Computed values

Crystal  Space group  Case  Theory  Remark  Result
tetragonal Ta2Si (ditantalum silicide)  I4/mcm, no. 140  Pd on the Ta site (PdTa), 1 out of 16  BEEF-vdW  -  D(E) averaged from about 0.4 eV below to about 0.4 eV above EF 0.562 states/eV per atom
cubic NbIr7  Fm-3m, no. 225  -  DFT (r2SCAN)  -  D(E) averaged from about 0.4 eV below to about 0.4 eV above EF 0.711 states/eV per atom
BaAu2Sn  R-3m  Zn substituting for Au, 1 in 16  HSE12s  -  D(E) averaged from about 0.4 eV below to about 0.4 eV above EF 0.320 states/eV per atom
cubic Y2CoZn  Fm-3m, no. 225  neutral Zn antisite on the Y site (ZnY), 32-atom supercell  DFT (PBEsol)  -  D(E) averaged from about 0.4 eV below to about 0.4 eV above EF 0.757 states/eV per atom; DOS spin polarization near EF -4.03 %; net μ_spin per cell 1.356 μB; maximum spin magnetic moment on a single atom 0.472 μB
rhombohedral Pt5Cu3  R-3m, no. 166  -  DFT (LDA)  -  D(E) averaged from about 0.4 eV below to about 0.4 eV above EF 0.748 states/eV per atom
triclinic Sc5SbTe5  P-1, no. 2  neutral Sc monovacancy (VSc) (site 3 of 3), 33-atom supercell  DFT (PBEsol)  -  D(E) averaged from about 0.4 eV below to about 0.4 eV above EF 0.308 states/eV per atom
PtIn2  Fm-3m  Pd substituting for In, 1 in 16  hybrid DFT (HSE06)  doubtful  D(E) averaged from about 0.4 eV below to about 0.4 eV above EF 0.295 states/eV per atom
monoclinic Y3Ta6ON11  Cm, no. 8  middle dopant pair  HISS  -  D(E) averaged from about 0.4 eV below to about 0.4 eV above EF 0.139 states/eV per atom